At the TASK on r²SCAN geometries level, 4H-SiC (P63mc) with In on 2.78% of the Si sites (1.3×10²¹ cm⁻³) (periodic array of neutral dopants, site beside 4 C (hexagonal), at the undoped r2SCAN lattice, site symmetry 3m, no spin-orbit coupling) (remark: not checked against measurements; another form is close in energy, and other methods may prefer it; its carriers are neither clearly free nor bound) shows a shift due to doping of the lowest-lying minority-spin state of the split conduction band minimum (CBM) of 0.063 eV, a spectral weight of the lowest minority-spin CBM-derived level of 86 %, an energy of the second-lowest minority-spin CBM-derived level relative to the undoped CBM of 0.343 eV and a minority-spin spectral weight of the second-lowest level of the split conduction band edge of 10 %. At the HSE06 on r²SCAN geometries level, heavily tellurium-doped 3C-SiC (F-43m) with 1.56% carbon-site substitution (7.6×10²⁰ cm⁻³) (regularly spaced neutral dopants, constrained to the pristine r2SCAN cell, no SO coupling) (remark: not checked against measurements) shows a shift with doping of the lowest-lying state of the split conduction band minimum (CBM) of -0.539 eV, a spectral weight of the lowest sublevel of the split CBM of 31 %, an energy shift on doping of the second-lowest component of the split conduction band minimum of -0.008 eV and a spectral weight of the second-lowest level formed by splitting of the conduction band edge E_c of 66 %. At the LAK on r²SCAN geometries level, SiGe (F-43m) with Pb on 3.12% of the Si sites (7.3×10²⁰ cm⁻³) (ordered alloy, periodic array of neutral dopants, at the undoped r2SCAN lattice, no spin-orbit coupling) (remark: not checked against measurements) shows a shift with doping of the lowest-lying state of the split conduction band minimum (CBM) of -0.009 eV, a spectral weight of the lowest sublevel of the split CBM of 91 %, an energy shift on doping of the second-lowest component of the split conduction band minimum of 0.118 eV and a spectral weight of the second-lowest level formed by splitting of the conduction band edge E_c of 7 %. According to LAK on r²SCAN geometries, Si3Ge (P-4m2) with Te on 2.08% of the Ge sites (2.5×10²⁰ cm⁻³) (ordered alloy, periodic array of neutral dopants, at the undoped r2SCAN lattice, no spin-orbit coupling) (remark: not checked against measurements; its carriers are neither clearly free nor bound; the conduction band edge is ill-defined) has a shift with doping of the lowest-lying state of the split conduction band minimum (CBM) of -0.203 eV, a spectral weight of the lowest sublevel of the split CBM of 73 %, an energy shift on doping of the second-lowest component of the split conduction band minimum of 0.172 eV and a spectral weight of the second-lowest level formed by splitting of the conduction band edge E_c of 18 %. At the LAK on r²SCAN geometries level, F-43m 3C-SiC with Te impurities filling 3.12% of the C sites (N_Te = 1.5×10²¹ cm⁻³) (regularly spaced neutral dopants, constrained to the pristine r2SCAN cell, no SO coupling) (remark: not checked against measurements) shows a shift with doping of the lowest-lying state of the split conduction band minimum (CBM) of -0.963 eV, a spectral weight of the lowest sublevel of the split CBM of 31 %, an energy shift on doping of the second-lowest component of the split conduction band minimum of 0.014 eV and a spectral weight of the second-lowest level formed by splitting of the conduction band edge E_c of 66 %. At the HSE06 on r²SCAN geometries level, silicon-doped germanium (Fd-3m) with a substitutional dopant concentration of 6.8×10²⁰ cm⁻³ (1.56 at.%) (periodic dopants in charge state q = 0, undoped lattice parameters from r2SCAN, w/o SOC, CB edge taken as E_c(L)) (remark: not checked against measurements) shows a shift with doping of the lowest-lying state of the split conduction band minimum (CBM) of -0.011 eV, a spectral weight of the lowest sublevel of the split CBM of 77 %, an energy shift on doping of the second-lowest component of the split conduction band minimum of 0.048 eV and a spectral weight of the second-lowest level formed by splitting of the conduction band edge E_c of 23 %. According to TASK on r²SCAN geometries, 3C-SiC (F-43m) with Ge on 3.12% of the C sites (1.5×10²¹ cm⁻³) (periodic array of neutral dopants, at the undoped r2SCAN lattice, no spin-orbit coupling) (remark: not checked against measurements) has a shift with doping of the lowest-lying state of the split conduction band minimum (CBM) of -0.233 eV, a spectral weight of the lowest sublevel of the split CBM of 32 %, an energy shift on doping of the second-lowest component of the split conduction band minimum of 0.078 eV and a spectral weight of the second-lowest level formed by splitting of the conduction band edge E_c of 66 %. At the DFT (r2SCAN) level, P63mc GaN containing 2.7×10²¹ cm⁻³ of Se_N substitutional defects (6.25% of N sites) (regularly spaced neutral dopants, constrained to the pristine r2SCAN cell, no SO coupling) (remark: not checked against measurements; its carriers are neither clearly free nor bound; the conduction band edge is ill-defined) shows a shift with doping of the lowest-lying state of the split conduction band minimum (CBM) of -0.417 eV, a spectral weight of the lowest sublevel of the split CBM of 68 %, an energy shift on doping of the second-lowest component of the split conduction band minimum of 1.054 eV and a spectral weight of the second-lowest level formed by splitting of the conduction band edge E_c of 24 %. According to TASK on r²SCAN geometries, 3C-SiC (F-43m) with In on 3.12% of the C sites (1.5×10²¹ cm⁻³) (periodic array of neutral dopants, at the undoped r2SCAN lattice, no spin-orbit coupling) (remark: not checked against measurements; the conduction band edge is ill-defined) has a shift due to doping of the lowest-lying minority-spin state of the split conduction band minimum (CBM) of -0.326 eV, a spectral weight of the lowest minority-spin CBM-derived level of 29 %, an energy of the second-lowest minority-spin CBM-derived level relative to the undoped CBM of 0.201 eV and a minority-spin spectral weight of the second-lowest level of the split conduction band edge of 64 %. According to DFT (r2SCAN), InAs (F-43m) with O on 1.56% of the As sites (2.8×10²⁰ cm⁻³) (periodic array of neutral dopants, at the undoped r2SCAN+rVV10 lattice, no spin-orbit coupling) (remark: not checked against measurements; its carriers are neither clearly free nor bound; the conduction band edge is ill-defined) has a shift with doping of the lowest-lying state of the split conduction band minimum (CBM) of -0.349 eV, a spectral weight of the lowest sublevel of the split CBM of 68 %, an energy shift on doping of the second-lowest component of the split conduction band minimum of 0.550 eV and a spectral weight of the second-lowest level formed by splitting of the conduction band edge E_c of 29 %. According to DFT (r2SCAN), N-substituted 4H-SiC (P63mc, 2.78% of Si atoms replaced, dopant density 1.3×10²¹ cm⁻³) (uncharged dopants in a regular array, each on a quasi-cubic site next to 4 carbon atoms, r2SCAN lattice as before doping, mirror-only site symmetry, SOC ignored) (remark: not checked against measurements; another form is close in energy, and other methods may prefer it; the conduction band edge is ill-defined) has a shift due to doping of the lowest-lying minority-spin state of the split conduction band minimum (CBM) of -0.386 eV, a spectral weight of the lowest minority-spin CBM-derived level of 27 %, an energy of the second-lowest minority-spin CBM-derived level relative to the undoped CBM of -0.003 eV, a minority-spin spectral weight of the second-lowest level of the split conduction band edge of 24 %, a shift on doping of the third-lowest level into which the conduction band edge splits (minority spin) of 0.261 eV and a spectral weight of the third-lowest level into which the conduction band edge splits (minority spin) of 47 %. According to HSE06 on r²SCAN geometries, bulk SiGe (F-43m) in which 3.12% of the germanium sites are occupied by nitrogen (impurity density 7.3×10²⁰ cm⁻³) (non-SOC calculation, atomically ordered alloy, regular array of charge-neutral dopants, local symmetry 3m, undoped lattice constants from r2SCAN) (remark: not checked against measurements; the conduction band edge is ill-defined) has a shift due to doping of the lowest-lying minority-spin state of the split conduction band minimum (CBM) of -0.183 eV, a spectral weight of the lowest minority-spin CBM-derived level of 39 %, an energy of the second-lowest minority-spin CBM-derived level relative to the undoped CBM of 0.079 eV, a minority-spin spectral weight of the second-lowest level of the split conduction band edge of 25 %, a shift on doping of the third-lowest level into which the conduction band edge splits (minority spin) of 0.208 eV and a spectral weight of the third-lowest level into which the conduction band edge splits (minority spin) of 29 %. According to LAK on r²SCAN geometries, F-43m 3C-SiC with Sb impurities filling 3.12% of the C sites (N_Sb = 1.5×10²¹ cm⁻³) (regularly spaced neutral dopants, constrained to the pristine r2SCAN cell, no SO coupling) (remark: not checked against measurements) has a shift with doping of the lowest-lying state of the split conduction band minimum (CBM) of -0.666 eV, a spectral weight of the lowest sublevel of the split CBM of 31 %, an energy shift on doping of the second-lowest component of the split conduction band minimum of 0.052 eV and a spectral weight of the second-lowest level formed by splitting of the conduction band edge E_c of 66 %. According to HSE06 on r²SCAN geometries, monoclinic Ga2O3 (β phase, C2/m) with a substitutional Sb density of 9.5×10²⁰/cm³ (2.5% of the Ga lattice sites) (neutral dopants periodically arranged on C_s sites with 6-fold oxygen coordination, undoped lattice constants from r2SCAN, SOC omitted) (remark: not checked against measurements; the conduction band edge is ill-defined) has a shift with doping of the lowest-lying state of the split conduction band minimum (CBM) of -1.635 eV, a spectral weight of the lowest sublevel of the split CBM of 26 %, an energy shift on doping of the second-lowest component of the split conduction band minimum of 0.348 eV and a spectral weight of the second-lowest level formed by splitting of the conduction band edge E_c of 73 %. At the HSE06 on r²SCAN geometries level, heavily tellurium-doped 4H-SiC (P6_3mc) with 1.56% silicon-site substitution (7.6×10²⁰ cm⁻³) (periodic supercell, dopant charge state q = 0, h site next to 4 C, undoped r2SCAN cell parameters, site point group 3m, SOC not included) (remark: not checked against measurements; another form is close in energy, and other methods may prefer it) shows a shift with doping of the lowest-lying state of the split conduction band minimum (CBM) of -1.393 eV, a spectral weight of the lowest sublevel of the split CBM of 8 %, an energy shift on doping of the second-lowest component of the split conduction band minimum of -0.037 eV, a spectral weight of the second-lowest level formed by splitting of the conduction band edge E_c of 65 %, an energy change from undoped to doped crystal for the third-lowest sublevel of the conduction band minimum of 0.038 eV and a spectral weight of the third-lowest level into which the conduction band edge splits of 19 %. According to DFT (r2SCAN), Si3Ge:N (P-4m2, [N] = 7.5×10²⁰ cm⁻³, 6.25% of Ge sites) (ordered alloy, periodic array of neutral dopants, at the undoped r2SCAN lattice, site symmetry m, no spin-orbit coupling) (remark: not checked against measurements; another form is close in energy, and other methods may prefer it) has a shift due to doping of the lowest-lying minority-spin state of the split conduction band minimum (CBM) of -0.103 eV, a spectral weight of the lowest minority-spin CBM-derived level of 69 %, an energy of the second-lowest minority-spin CBM-derived level relative to the undoped CBM of 0.208 eV and a minority-spin spectral weight of the second-lowest level of the split conduction band edge of 17 %. At the TASK on r²SCAN geometries level, P-substituted 4H-SiC (P63mc, 2.08% of Si atoms replaced, dopant density 1.0×10²¹ cm⁻³) (neutral dopant in a periodic supercell, quasi-cubic site with 4 C neighbors, undoped r2SCAN lattice parameters, 3m site symmetry, without SOC) (remark: not checked against measurements; another form is close in energy, and other methods may prefer it) shows a shift with doping of the lowest-lying state of the split conduction band minimum (CBM) of -0.108 eV, a spectral weight of the lowest sublevel of the split CBM of 33 %, an energy shift on doping of the second-lowest component of the split conduction band minimum of -0.053 eV and a spectral weight of the second-lowest level formed by splitting of the conduction band edge E_c of 64 %. At the TASK on r²SCAN geometries level, In2O3 (Ia-3) with Sb on 6.25% of the In sites (1.9×10²¹ cm⁻³) (periodic array of neutral dopants, site beside 6 O, at the undoped r2SCAN lattice, no spin-orbit coupling) (remark: not checked against measurements; the conduction band edge is ill-defined) shows a shift with doping of the lowest-lying state of the split conduction band minimum (CBM) of -0.936 eV, a spectral weight of the lowest sublevel of the split CBM of 64 %, an energy shift on doping of the second-lowest component of the split conduction band minimum of 1.145 eV and a spectral weight of the second-lowest level formed by splitting of the conduction band edge E_c of 34 %. According to TASK on r²SCAN geometries, phosphorus-doped germanium (Fd-3m) with a substitutional dopant concentration of 8.1×10²⁰ cm⁻³ (1.85 at.%) (periodic dopants in charge state q = 0, undoped lattice parameters from r2SCAN, w/o SOC, CB edge taken as E_c(L)) (remark: not checked against measurements) has a shift with doping of the lowest-lying state of the split conduction band minimum (CBM) of -0.157 eV, a spectral weight of the lowest sublevel of the split CBM of 88 %, an energy shift on doping of the second-lowest component of the split conduction band minimum of 0.444 eV and a spectral weight of the second-lowest level formed by splitting of the conduction band edge E_c of 10 %. According to TASK on r²SCAN geometries, GaAs (F-43m) with C on 1.56% of the As sites (3.4×10²⁰ cm⁻³) (periodic array of neutral dopants, at the undoped r2SCAN lattice, no spin-orbit coupling) (remark: not checked against measurements) has a shift with doping of the lowest-lying state of the split conduction band minimum (CBM) of -0.092 eV, a spectral weight of the lowest sublevel of the split CBM of 87 %, an energy shift on doping of the second-lowest component of the split conduction band minimum of 0.281 eV and a spectral weight of the second-lowest level formed by splitting of the conduction band edge E_c of 10 %. According to LAK on r²SCAN geometries, N-substituted 4H-SiC (P63mc, 2.08% of C atoms replaced, dopant density 1.0×10²¹ cm⁻³) (neutral dopant in a periodic supercell, quasi-cubic site with 4 Si neighbors, undoped r2SCAN lattice parameters, 3m site symmetry, without SOC) (remark: not checked against measurements; another form is close in energy, and other methods may prefer it) has a shift with doping of the lowest-lying state of the split conduction band minimum (CBM) of -0.320 eV, a spectral weight of the lowest sublevel of the split CBM of 29 %, an energy shift on doping of the second-lowest component of the split conduction band minimum of -0.017 eV and a spectral weight of the second-lowest level formed by splitting of the conduction band edge E_c of 66 %. At the HSE06 on r²SCAN geometries level, P63mc ZnO containing 2.6×10²¹ cm⁻³ of Ge_Zn substitutional defects (6.25% of Zn sites) (regularly spaced neutral dopants, constrained to the pristine r2SCAN cell, no SO coupling) (remark: not checked against measurements; the conduction band edge is ill-defined) shows a shift with doping of the lowest-lying state of the split conduction band minimum (CBM) of -1.714 eV, a spectral weight of the lowest sublevel of the split CBM of 44 %, an energy shift on doping of the second-lowest component of the split conduction band minimum of 0.968 eV and a spectral weight of the second-lowest level formed by splitting of the conduction band edge E_c of 51 %. According to r²SCAN on r²SCAN+rVV10 geometries, 2H-WS2 (P63/mmc) with Ta on 12.5% of the W sites (2.3×10²¹ cm⁻³) (bulk layered crystal, periodic array of neutral dopants, at the undoped r2SCAN+rVV10 lattice, no spin-orbit coupling) (remark: not checked against measurements) has a shift with doping of the lowest-lying state of the split conduction band minimum (CBM) of 0.087 eV, a spectral weight of the lowest sublevel of the split CBM of 68 %, an energy shift on doping of the second-lowest component of the split conduction band minimum of 0.163 eV and a spectral weight of the second-lowest level formed by splitting of the conduction band edge E_c of 23 %. At the TASK on r²SCAN geometries level, hexagonal ZnO (P63mc) with B substituting for 6.25% of the Zn atoms (2.6×10²¹ cm⁻³) (periodic charge-neutral doping, pristine r2SCAN lattice constants, SOC not included) (remark: not checked against measurements) shows a shift with doping of the lowest-lying state of the split conduction band minimum (CBM) of -0.390 eV, a spectral weight of the lowest sublevel of the split CBM of 87 %, an energy shift on doping of the second-lowest component of the split conduction band minimum of 1.736 eV and a spectral weight of the second-lowest level formed by splitting of the conduction band edge E_c of 7 %. According to DFT (r2SCAN), tellurium-doped silicon (Fd-3m) with a substitutional dopant concentration of 2.3×10²⁰ cm⁻³ (0.463 at.%) (regularly spaced neutral dopants, constrained to the pristine r2SCAN cell, no SO coupling) (remark: not checked against measurements; its carriers are neither clearly free nor bound) has a shift with doping of the lowest-lying state of the split conduction band minimum (CBM) of -0.104 eV, a spectral weight of the lowest sublevel of the split CBM of 40 %, an energy shift on doping of the second-lowest component of the split conduction band minimum of -0.046 eV, a spectral weight of the second-lowest level formed by splitting of the conduction band edge E_c of 49 %, an energy change from undoped to doped crystal for the third-lowest sublevel of the conduction band minimum of 0.274 eV and a spectral weight of the third-lowest level into which the conduction band edge splits of 9 %. According to LAK on r²SCAN geometries, Sb-substituted 4H-SiC (P63mc, 6.25% of Si atoms replaced, dopant density 3.0×10²¹ cm⁻³) (neutral dopant in a periodic supercell, quasi-cubic site with 4 C neighbors, undoped r2SCAN lattice parameters, 3m site symmetry, without SOC) (remark: not checked against measurements; another form is close in energy, and other methods may prefer it) has a shift with doping of the lowest-lying state of the split conduction band minimum (CBM) of -0.314 eV, a spectral weight of the lowest sublevel of the split CBM of 81 %, an energy shift on doping of the second-lowest component of the split conduction band minimum of -0.029 eV and a spectral weight of the second-lowest level formed by splitting of the conduction band edge E_c of 12 %. According to DFT (r2SCAN), Ge (Fd-3m) with Tl on 3.12% of the Ge sites (1.4×10²¹ cm⁻³) (periodic array of neutral dopants, at the undoped r2SCAN lattice, no spin-orbit coupling, conduction band edge taken at L) (remark: not checked against measurements) has a shift with doping of the lowest-lying state of the split conduction band minimum (CBM) of 0.048 eV, a spectral weight of the lowest sublevel of the split CBM of 71 %, an energy shift on doping of the second-lowest component of the split conduction band minimum of 0.286 eV and a spectral weight of the second-lowest level formed by splitting of the conduction band edge E_c of 21 %. At the HSE06 on r²SCAN geometries level, Bi-substituted 4H-SiC (P63mc, 2.08% of C atoms replaced, dopant density 1.0×10²¹ cm⁻³) (periodic supercell, dopant charge state q = 0, h site next to 4 Si, undoped r2SCAN cell parameters, site point group 3m, SOC not included) (remark: not checked against measurements; another form is close in energy, and other methods may prefer it; the conduction band edge is ill-defined) shows a shift with doping of the lowest-lying state of the split conduction band minimum (CBM) of -0.668 eV, a spectral weight of the lowest sublevel of the split CBM of 18 %, an energy shift on doping of the second-lowest component of the split conduction band minimum of -0.142 eV, a spectral weight of the second-lowest level formed by splitting of the conduction band edge E_c of 13 %, an energy change from undoped to doped crystal for the third-lowest sublevel of the conduction band minimum of 0.033 eV and a spectral weight of the third-lowest level into which the conduction band edge splits of 65 %. At the DFT (r2SCAN) level, 4H-SiC (P63mc) with P on 6.25% of the Si sites (3.0×10²¹ cm⁻³) (periodic array of neutral dopants, site beside 4 C (quasi-cubic), at the undoped r2SCAN lattice, site symmetry 3m, no spin-orbit coupling) (remark: not checked against measurements; another form is close in energy, and other methods may prefer it) shows a shift with doping of the lowest-lying state of the split conduction band minimum (CBM) of -0.232 eV, a spectral weight of the lowest sublevel of the split CBM of 32 %, an energy shift on doping of the second-lowest component of the split conduction band minimum of -0.146 eV, a spectral weight of the second-lowest level formed by splitting of the conduction band edge E_c of 45 %, an energy change from undoped to doped crystal for the third-lowest sublevel of the conduction band minimum of 0.088 eV and a spectral weight of the third-lowest level into which the conduction band edge splits of 21 %. At the LAK on r²SCAN geometries level, InGaZnO4:Ti (R3m, 25% substitution on the In site, [Ti] = 3.1×10²¹ cm⁻³) (gallium and zinc occupying different crystal layers, neutral dopant superlattice, r2SCAN cell parameters of the undoped host, SOC excluded) (remark: not checked against measurements; dopant states pin the Fermi level, so the carrier count is an estimate) shows an energy change from undoped to doped crystal for the lowest majority-spin sublevel of the conduction band minimum of 0.210 eV, a spectral weight (lowest level of the split CB edge, majority spin) of 88 %, a doping-induced shift of the second-lowest majority-spin CBM sublevel of 0.711 eV and a spectral weight of the second-lowest level into which the conduction band edge splits (majority spin) of 7 %. According to TASK on r²SCAN geometries, Si3Ge (P-4m2) with B on 12.5% of the Ge sites (1.5×10²¹ cm⁻³) (ordered alloy, periodic array of neutral dopants, at the undoped r2SCAN lattice, no spin-orbit coupling) (remark: not checked against measurements) has a shift with doping of the lowest-lying state of the split conduction band minimum (CBM) of 0.140 eV, a spectral weight of the lowest sublevel of the split CBM of 85 %, an energy shift on doping of the second-lowest component of the split conduction band minimum of 0.503 eV and a spectral weight of the second-lowest level formed by splitting of the conduction band edge E_c of 13 %. According to DFT (r2SCAN), F-43m 3C-SiC with B impurities filling 6.25% of the C sites (N_B = 3.0×10²¹ cm⁻³) (regularly spaced neutral dopants, constrained to the pristine r2SCAN cell, no SO coupling) (remark: not checked against measurements) has a shift with doping of the lowest-lying state of the split conduction band minimum (CBM) of 0.119 eV, a spectral weight of the lowest sublevel of the split CBM of 67 %, an energy shift on doping of the second-lowest component of the split conduction band minimum of 0.183 eV and a spectral weight of the second-lowest level formed by splitting of the conduction band edge E_c of 33 %.